Computed values

Task: estimate the HSE06 result for the S_Se defect (3-fold site) in a sheet of As2Se3 (1/27 substitution).
Answer: electron affinity (EA) 4.48 eV

Q: What does BEEF-vdW give for the Ge3SeTe2 (11-20) surface (P3m1, No. 156) (t_film = 4.1 Å)?
A: The electron affinity (EA) is 4.21 eV.

Q: What does BLYP give for the In2AlAs3 (100) surface (C2, No. 5) (t_film = 18.9 Å)?
A: The electron affinity (EA) is 3.87 eV.

Task: estimate the HSE06 result for the Ga2AlP2Sb (010) surface (Cm, No. 8) (t_film = 4.0 Å).
Answer: electron affinity (EA) 3.45 eV

Q: What does PBEsol give for the Ga3AlAs2Sb2 (010) surface (Cm, No. 8) (t_film = 8.4 Å)?
A: The electron affinity (EA) is 4.06 eV.

Q: What does r2SCAN+rVV10 give for the Sc2MnNiO6 (010) surface (P21/c, No. 14) (t_film = 10.7 Å) (remark: not the ground state)?
A: The electron affinity (EA) is 4.46 eV.

Q: What does HSE06 give for the BaO4 (100) surface (C2/c, No. 15) (t_film = 4.9 Å) (remark: doubtful: this k-mesh is coarse for a metal)?
A: The electron affinity (EA) is 4.21 eV.

Task: estimate the HSE06@PBE result for the (11-20) surface of Li2S (P63/mmc) (7.8 Å film).
Answer: electron affinity (EA) 1.51 eV

Task: estimate the HSE06 result for the RaCd2Sb2 (11-20) surface (P-3m1, No. 164) (t_film = 12.0 Å).
Answer: electron affinity (EA) 3.05 eV

Task: estimate the r²SCAN result for the (110) surface of wolframite-type ScTaO4 (P2/c) (3.7 Å film).
Answer: electron affinity (EA) 3.04 eV

Task: estimate the HSE06 result for a (010) slab of Sr2ScSbO6 (approx. thickness 11 Å, S instead of the outermost O).
Answer: electron affinity (EA) 4.90 eV

Q: What does PBEsol give for the Sr3SSe2 (11-20) surface (P-3m1, No. 164) (t_film = 6.5 Å)?
A: The electron affinity (EA) is 2.57 eV.

Task: estimate the PBEsol result for the BaAgF5 (010) surface (P-1, No. 2) (t_film = 13.5 Å).
Answer: electron affinity (EA) 6.95 eV

Q: What does AM05 give for the CaMg2PBi (11-20) surface (P3m1, No. 156) (t_film = 8.9 Å)?
A: The electron affinity (EA) is 2.95 eV.

Q: What does LDA give for the (001) surface of Li2SnF6 (P42/mnm) (4.6 Å film)?
A: The electron affinity (EA) is 3.51 eV.

Task: estimate the rev-vdW-DF2 result for a (001) slab of HfSnO4 (≈10-Å-thick layer with the outermost O substituted by S, indices in the ordered crystal's lattice basis).
Answer: electron affinity (EA) 5.92 eV

Task: estimate the mBEEF result for the CsICl6 (11-20) surface (R-3m, No. 166) (t_film = 15.0 Å).
Answer: electron affinity (EA) 5.13 eV

Q: What does r²SCAN give for the SrLaAgSe3 (100) surface (P21/m, No. 11) (t_film = 7.6 Å)?
A: The electron affinity (EA) is 3.46 eV.

Task: estimate the PBEsol result for the SiS2 (010) surface (Pna21, No. 33) (t_film = 11.6 Å).
Answer: electron affinity (EA) 4.08 eV

Task: estimate the HSE06 result for the BaV2F6 (11-20) surface (P-31m, No. 162) (t_film = 11.0 Å) (remark: not the ground state).
Answer: electron affinity (EA) 1.76 eV

Task: estimate the PBEsol result for a two-dimensional (2D) nanosheet of AlTe.
Answer: electron affinity (EA) 3.23 eV

Q: What does LDA give for the CdHg2Se3 (010) surface (Cc, No. 9) (t_film = 19.5 Å)?
A: The electron affinity (EA) is 5.12 eV.

Q: What does r²SCAN give for the Cs2PbCl6 (10-10) surface (P-3m1, No. 164) (t_film = 18.9 Å)?
A: The electron affinity (EA) is 4.91 eV.

Task: estimate the r²SCAN result for the BaIrPtO6 (11-20) surface (P312, No. 149) (t_film = 7.9 Å).
Answer: electron affinity (EA) 5.34 eV